Task: estimate the HSE06 on r2SCAN geometries result for an O atom (bonded to 2 In, 1 Ga and 1 Zn at 1.94 to 2.35 Å) in amorphous InGaZnO4 cooled from the melt at 3 K/ps (defect-free, melt-quenched sample 5) (remark: such values missed their lab check; a learned potential made the glass).
Answer: quadrupole coupling C_Q of ¹⁷O 2.44 MHz